Simulation summary

formula, symmetry, system, theory, remark, result
Zr6MnSn2 intermetallic, P-62m, -, DFT-PBEsol, -, electronic density of states near the Fermi level (within about 0.4 eV) 1.019 states/eV per atom
yttrium aluminum silicide YAlSi, P-62m, "(10-10) slab, t_film = 12.1 Å", rMS-RPBEl, -, work function 2.86 eV
Mg8Au3Sn2 intermetallic, Cmmm, "(010) slab, t_film = 13.7 Å", DFT-PBEsol, -, work function 4.40 eV
Pb7S2Se2Te3 (100) surface, P-1, t_film = 8.9 Å, r2SCAN+rVV10, -, surface formation energy 0.51 J m-2
Zr3TiS4Se4, Cm, -, GW (G0W0@PBEsol), -, theoretical band gap 1.03 eV
niobium tungsten molybdenum selenide NbWMoSe6, Cm, -, HSE06+D3(BJ), -, electronic density of states near the Fermi level (within about 0.2 eV) 0.321 states/eV per atom
hafnium zirconium nitride HfZr5N5, C2/m, "(100) slab, t_film = 9.6 Å", DFT-HSE06, doubtful, electronic density of states near the Fermi level (within about 0.2 eV) 0.350 states/eV per atom
SrCa3Au2Zn6 intermetallic, Pm, -, DFT-PBEsol, -, E_f -0.41 eV/atom
Pt5Cu7 intermetallic, P3m1, "Li replacing Cu (LiCu) (site 6 of 7), dopant: Li, 4.76%", DFT-r2SCAN, -, electronic density of states near the Fermi level (within about 0.4 eV) 0.478 states/eV per atom
ScNi2Al2 intermetallic, P4/nmm, "(100) slab, t_film = 7.6 Å", vdW-DF-cx, doubtful: it includes the strain energy of another functional's geometry, surface formation energy 1.80 J m-2
titanium vanadium silicide Ti9VSi6, P312, "neutral Ti-site vacancy (v_{Ti}) (site 2 of 4), 32-atom supercell", DFT-r2SCAN, -, mean outward NN displacement Δr around the defect -0.055 Å; maximum host-atom displacement Δr_max 0.136 Å
Sn3Ge2Si7, Pm, "As replacing Ge (AsGe) (next to 3 Si and 1 Sn), 1 of 8 replaced", WC, -, theoretical electronic gap between occupied and empty levels 0.000 eV